compound	space group	functional	remark	electron effective mass m* [m_0]
Ba2HfS2Se2	I4/mmm	SG4	-	0.23
MgCdZnO3	Cm	mTASK	-	0.30
NaLi$_{2}$As	R3m	DFT (r2SCAN)	-	0.18
CsRb$_{2}$TaSe$_{4}$	I$\bar{4}$2m	DFT (r2SCAN)	-	0.88
RbKTe	P4/nmm	PBEsol+D3(BJ)+SOC	-	0.24
LiLuRuH$_{6}$	F$\bar{4}$3m	r²SCAN+D3(BJ)-ATM	-	0.65
CsRb3Se2	P-4m2	DFT (LDA)	-	0.32
Zn$_{2}$GeSiN$_{4}$	I$\bar{4}$2m	DFT (r2SCAN)	-	0.26
NaLaIn2Cl6	R3	DFT (PBEsol)	doubtful	6.46
CdHgTeSe	Cm	hybrid DFT (HSE06)	-	0.05
Cu$_{2}$POF$_{5}$	Imm2	DFT (r2SCAN)	doubtful: it relaxed to a cell whose proportions differ from the given one's by over 8%	0.67
GaAl$_{5}$P$_{5}$As	Cm	DFT (r2SCAN)	doubtful	0.33
KHg$_{2}$AlS$_{4}$	I222	DFT (PBEsol)	-	0.27
NaBiTi$_{2}$O$_{6}$	Pmm2	DFT (r2SCAN)	-	1.36
BaCaLi$_{2}$P$_{2}$	P$\bar{3}$m1	DFT (r2SCAN)	-	0.49
In2AlGaTeSe3	Cm	DFT (r2SCAN)	-	0.27